DFT results

| Crystal | Symmetry | System | Method | Remark | Result |
|---|---|---|---|---|---|
| Cd3ZnO4 | P-43m | +1% (110) biaxial strain | MACE-MPA-0+D3(BJ) (machine-learned potential) | - | average volume per atom 15.5 Å3/atom |
| Mg2Sc3AlO8 | R-3m | - | HISS | - | computed E_gap 7.05 eV |
| Sr2AlNbO6 | Fm-3m | +1.6% uniaxial strain along [110] | AM05 | - | mean clamped-ion dielectric constant 4.630; orientationally averaged refractive index in the long-wavelength limit 2.152 |
| Sr3OS2 | P-3m1 | - | MS2 | - | effective mass of electrons 0.45 m₀ |
| CuCo2Al3 | P4/mmm | - | DFT-PBEsol | - | C33 228.0 GPa; C44 134.1 GPa; VRH Poisson's ratio 0.253; longitudinal sound velocity v_l (polycrystalline) 7.008 km/s; polycrystalline shear wave velocity 4.032 km/s; Θ_D (elastic) 586.1 K |
| CsOsF6 | R-3 | +3% uniaxial strain along [1-100] | r²SCAN0 | - | magnetic moment per atom 0.38 μ_B/atom |
| SrO2 | Cmcm | - | DFT-PBEsol | - | softest optical mode frequency at q = 0 (negative if unstable) 105.2 1/cm; mean clamped-ion dielectric constant 2.861; orientationally averaged refractive index in the long-wavelength limit 1.691 |
| Li2AcInSe3S | Cm | - | SCAN+rVV10 | - | average volume per atom 24.1 Å3/atom |
| Hg2Zn2S3Te | P3m1 | - | mBEEF | - | average volume per atom 25.0 Å3/atom |
| Sc8Te7S5 | C2 | at the lattice parameters of Sc8Se7S5 | DFT-r2SCAN | - | nearest-neighbor distance averaged over all atoms 2.607 angstrom; mean Te-site bond distance (CN = 4) 2.805 angstrom |
| LaAgNiZn | R3m | - | DFT (LDA) | - | D(E) averaged from about 0.2 eV below to about 0.2 eV above E_F 0.628 states/eV per atom; average band velocity magnitude at E_F 4.160 10⁵ m/s |
| CdZn2S3 | I-4m2 | - | PET-OMAD-S (machine-learned potential) | - | average volume per atom 20.9 Å3/atom |
| GaSb | Fm-3m | - | TASK | - | D(E) averaged from about 0.2 eV below to about 0.2 eV above E_F 0.496 states/eV per atom; average band velocity magnitude at E_F 12.15 10⁵ m/s |
| CrB-type NiB | - | uniaxial strain ∥ [010]: -4.5% | TM | - | D(E) averaged from about 0.2 eV below to about 0.2 eV above E_F 0.306 states/eV per atom; average band velocity magnitude at E_F 4.367 10⁵ m/s; E_strained − E_unstrained 22.66 meV per atom; axial stress under uniaxial loading (tensile positive) -21.07 GPa |
| RhPd2Sn | P4/mmm | on the lattice of RhNi2Sn | DFT-r2SCAN | - | nearest-neighbor distance averaged over all atoms 2.662 angstrom; mean Pd-site bond distance (CN = 12) 2.678 angstrom |
| TiNiSb | P6_3mc | - | DFT-PBEsol | - | softest optical mode frequency at q = 0 (negative if unstable) 102.8 1/cm; phonon-limited basal-plane resistivity at 300 K 159.9 μΩ cm; e-ph resistivity at 300 K (I ∥ c) 25.35 μΩ cm; EPC constant λ 0.246; electron MFP at 300 K 4.554 nm |
| Cu2Au | Immm | - | DFT-HSE06 | - | computed E_gap 0.00 eV |
| MgAl2SnO6 | R3 | - | TASK | - | effective mass of electrons 0.47 m₀ |
| EuNiZnAl2 | I4mm | - | DFT-PBEsol | - | D(E) averaged from about 0.2 eV below to about 0.2 eV above E_F 1.339 states/eV per atom; spin polarization near the Fermi level 52.62 %; Hill-averaged shear modulus G_H 35.23 GPa; VRH Young's modulus 92.39 GPa; C11 114.7 GPa; C12 59.73 GPa |
| GeSi5C5Sn | P3m1 | - | DFT-r2SCAN | - | D(E) averaged from about 0.4 eV below to about 0.4 eV above E_F 0.102 states/eV per atom |
| TiAu3In2 | P4/mmm | - | DFT-PBEsol | - | softest optical mode frequency at q = 0 (negative if unstable) 34.07 1/cm |
| Ge3S5Se | Cm | +3% (001) biaxial strain | r²SCAN+rVV10 | without LO-TO splitting | top zone-centre optical mode 383 1/cm |
| Sr2MgAlIn2 | Cm | - | MACE-MPA-0 (machine-learned potential) | - | average volume per atom 29.0 Å3/atom |
| Ca2V2O7 | P-1 | -1% biaxial strain in the (001) plane | DFT-PBEsol | - | average volume per atom 12.8 Å3/atom |